Calculated properties

tetragonal Sc₃NiAl₂ [P4/mmm] by r2SCAN => reflectivity at 450 nm 47 %, reflectivity at 550 nm 52 %, reflectivity at 633 nm 53 %, reflectivity at 650 nm 53 %
cubic ZrRu₂ [Fd3̄m] by r2SCAN => reflectivity at 450 nm 70 %, reflectivity at 550 nm 75 %, reflectivity at 633 nm 71 %, reflectivity at 650 nm 71 %
hexagonal Nd₂Mn₃Cu₉P₇ [P6̄] by r2SCAN => reflectivity at 450 nm 47 %, reflectivity at 550 nm 50 %, reflectivity at 633 nm 50 %, reflectivity at 650 nm 50 %
tetragonal DyB₂C₂ [P4/mbm] by r2SCAN => reflectivity at 450 nm 21 %, reflectivity at 550 nm 22 %, reflectivity at 633 nm 46 %, reflectivity at 650 nm 47 %
tetragonal Mg₂HfPt₉ [P4/mmm] by r2SCAN => reflectivity at 450 nm 69 %, reflectivity at 550 nm 59 %, reflectivity at 633 nm 54 %, reflectivity at 650 nm 52 %
orthorhombic ScSn₃ [Cmcm] by r2SCAN => reflectivity at 450 nm 62 %, reflectivity at 550 nm 65 %, reflectivity at 633 nm 69 %, reflectivity at 650 nm 68 %
orthorhombic CaAuGa [Imm2] by r2SCAN => reflectivity at 450 nm 56 %, reflectivity at 550 nm 59 %, reflectivity at 633 nm 57 %, reflectivity at 650 nm 57 %
La3Ir2Ge3 [Cmcm] by r2SCAN => reflectivity at 450 nm 47 %, reflectivity at 550 nm 47 %, reflectivity at 633 nm 45 %, reflectivity at 650 nm 46 %
rhombohedral Zr₂PS [R3m] by r2SCAN => reflectivity at 450 nm 39 %, reflectivity at 550 nm 57 %, reflectivity at 633 nm 61 %, reflectivity at 650 nm 61 %
monoclinic Sc₄Sb₂TeSe [P2/m] by r2SCAN => reflectivity at 450 nm 36 %, reflectivity at 550 nm 34 %, reflectivity at 633 nm 34 %, reflectivity at 650 nm 34 %
monoclinic BaPdGa [C2/m] by r2SCAN => reflectivity at 450 nm 43 %, reflectivity at 550 nm 58 %, reflectivity at 633 nm 65 %, reflectivity at 650 nm 65 %
Ca2MgAg5 [I4/mmm] by r2SCAN => reflectivity at 450 nm 69 %, reflectivity at 550 nm 60 %, reflectivity at 633 nm 65 %, reflectivity at 650 nm 68 %
Ca8Rh3Au2 [Cmmm] by r2SCAN => reflectivity at 450 nm 51 %, reflectivity at 550 nm 59 %, reflectivity at 633 nm 62 %, reflectivity at 650 nm 62 %
tetragonal Ni₆AgAl [P4/mmm] by r2SCAN => reflectivity at 450 nm 60 %, reflectivity at 550 nm 65 %, reflectivity at 633 nm 67 %, reflectivity at 650 nm 67 %
tetragonal Au₂CuIn [I4̄m2] by r2SCAN => reflectivity at 450 nm 64 %, reflectivity at 550 nm 70 %, reflectivity at 633 nm 74 %, reflectivity at 650 nm 75 %
tetragonal TaNi₆Sn [P4/mmm] by r2SCAN => reflectivity at 450 nm 54 %, reflectivity at 550 nm 60 %, reflectivity at 633 nm 61 %, reflectivity at 650 nm 62 %